4H-Ge(0001) in P6₃/mmc, 13.4 Å slab, dangling bonds saturated with H | DFT (r2SCAN) | z_max − z_min of the non-H nuclei in the slab: 10.58 Å | d_min (non-H atoms only): 2.441 Å
BC8 Sn(110), 8.4 Å slab, dangling bonds saturated with H | DFT-PBEsol | z_max − z_min of the non-H nuclei in the slab: 7.979 Å | d_min (non-H atoms only): 2.781 Å
diamond cubic Si in Fd-3m, (110) surface, 17.4 Å film, hydrogen-capped | DFT-PBE | z_max − z_min of the non-H nuclei in the slab: 15.44 Å | d_min (non-H atoms only): 2.356 Å
lonsdaleite (C), (10-10) face, 13.1 Å slab, dangling bonds saturated with H | DFT-PBE | z_max − z_min of the non-H nuclei in the slab: 11.55 Å | d_min (non-H atoms only): 1.533 Å
zinc blende SiGe(110), 7.8 Å slab, dangling bonds saturated with H | DFT-PBEsol | z_max − z_min of the non-H nuclei in the slab: 5.819 Å | d_min (non-H atoms only): 2.382 Å
4H-SiC in P63mc, (10-10) surface, 8.1 Å film, hydrogen-capped | DFT-PBE | z_max − z_min of the non-H nuclei in the slab: 7.114 Å | d_min (non-H atoms only): 1.883 Å